First-principles data

Crystal & Symmetry & Theory & Remark & Result \\
\hline
cubic CrAsSe & P2_13 & r2SCAN & - & magnetic moment on the chromium atom 2.94 Bohr magnetons; magnetic moment on the arsenic atom -0.14 Bohr magnetons; magnetic moment on the selenium atom -0.06 Bohr magnetons \\
cubic CaLaAgGe & F-43m & r2SCAN & - & ε2^inter(3 eV) 8.5; ε2^inter(5 eV) 6.9 \\
MnNiP4 & P2/m & r2SCAN & - & formation energy from the elements -0.42 eV/atom \\
tetragonal Rh2AgSn2 & P4/mbm & r2SCAN & - & ε2^inter(3 eV) 11; ε2^inter(5 eV) 10 \\
triclinic Ti2ON2 & P1 & r2SCAN & - & energy separation ΔE to the next valence band 0.09 eV \\
tetragonal plutonium tetraboride & P4/mbm & r2SCAN & metallic, and in good metals electrons carry most of the heat & ratio of bulk to shear moduli (K/G) 1.06; longitudinal sound velocity vL 6.59 km/s; transverse wave speed cT 4.26 km/s; average elastic wave velocity vm 4.68 km/s; Debye temperature (ΘD) 642 K; minimal lattice thermal conductivity (k_min) 1.8 W m-1 K-1 \\
tetragonal Ca2Rh5Ga2Sb & P4/mbm & r2SCAN & - & computed energy gap including spin-orbit interaction 0.00 eV \\
tetragonal Rh2AgZn9 & P4/mmm & r2SCAN & - & DOS at EF 0.29 per eV per atom \\